DFT results

[r2SCAN meta-GGA] monoclinic InAlGa2N3P (Pm), biaxially strained by -1% in the (001) plane: elastic strain energy = 2.627 meV atom⁻¹, mean in-plane normal stress in the tension-positive convention = -2.949 GPa
[PET-MAD-S 1.6 (machine-learned potential)] antifluorite K2SnCl6, biaxially strained by +2.25% in the (001) plane, cell otherwise fixed: elastic strain energy = 2.801 meV atom⁻¹, mean in-plane normal stress in the tension-positive convention = 0.672 GPa
[MACE-MPA-0 (machine-learned potential)] monoclinic Na3WN3 (Cc), biaxially strained by +0.5% in the (010) plane: elastic strain energy = 0.102 meV atom⁻¹, mean in-plane normal stress in the tension-positive convention = 0.120 GPa
[DFT-LDA] orthorhombic ordered SnS0.75Se0.25 (Cmmm), biaxially strained by +2.25% in the (001) plane, cell otherwise fixed: elastic strain energy = 10.61 meV atom⁻¹, mean in-plane normal stress in the tension-positive convention = 3.026 GPa
[PET-OMat-S+D3(BJ) (machine-learned potential)] monoclinic ordered InP0.375As0.625 (Pm), biaxially strained by +1% in the (001) plane: elastic strain energy = 2.031 meV atom⁻¹, mean in-plane normal stress in the tension-positive convention = 1.159 GPa
[GFN1-xTB (tight binding)] rhombohedral ordered AlAs0.75Sb0.25 (R3m), biaxially strained by -2% in the (0001) plane: elastic strain energy = 7.340 meV atom⁻¹, mean in-plane normal stress in the tension-positive convention = -2.696 GPa
[PET-OMAD-S (machine-learned potential)] monoclinic ordered In0.5Ga0.5P0.5As0.5 (Cm), +0.75% [010] uniaxial strain: elastic strain energy = 0.349 meV atom⁻¹, stress along the uniaxial loading direction (positive for tension) = 0.631 GPa
[HSE06+D3(BJ)] La2TaSbO8 (Cm), -1% biaxial strain in the (010) plane (remark: doubtful: it includes the strain energy of another functional's geometry): elastic strain energy = -0.602 meV atom⁻¹
[PET-MAD-S 1.6 (machine-learned potential)] orthorhombic PtNiAl2 (Pmn2_1), -3% [010] uniaxial strain: elastic strain energy = 4.528 meV atom⁻¹, stress along the uniaxial loading direction (positive for tension) = -3.493 GPa
[optB88-vdW] hcp Ag (P6_3/mmc), biaxially strained by +2.4% in the (10-10) plane (remark: doubtful): elastic strain energy = 9.018 meV atom⁻¹
[PBE+D3(BJ)] rhombohedral SbI3 (R-3), +1% biaxial strain in the (0001) plane: elastic strain energy = 0.755 meV atom⁻¹, mean in-plane normal stress in the tension-positive convention = 0.292 GPa
[PET-OMat-S (machine-learned potential)] orthorhombic Pd3Sn (Pmmn), biaxially strained by +1.6% in the (100) plane, cell otherwise fixed: elastic strain energy = 8.200 meV atom⁻¹, mean in-plane normal stress in the tension-positive convention = 4.761 GPa
[PET-OMat-S+D3(BJ) (machine-learned potential)] ZnO, -0.75% [11-20] uniaxial strain: elastic strain energy = 0.253 meV atom⁻¹, stress along the uniaxial loading direction (positive for tension) = -0.917 GPa
[rigid-ion Morse (force field)] MgSnO3 (R32), +2.4% uniaxial strain along [11-20]: elastic strain energy = 3.920 meV atom⁻¹, stress along the uniaxial loading direction (positive for tension) = 4.631 GPa
[DFT (PBE)] monoclinic ScInGa2O6 (Cm), biaxially strained by +2% in the (001) plane: elastic strain energy = 6.445 meV atom⁻¹, mean in-plane normal stress in the tension-positive convention = 4.429 GPa
[PET-OMat-S (machine-learned potential)] rhombohedral ordered PbS0.2Se0.4Te0.4 (R3m), biaxially strained by +2.4% in the (0001) plane: elastic strain energy = 6.383 meV atom⁻¹, mean in-plane normal stress in the tension-positive convention = 1.320 GPa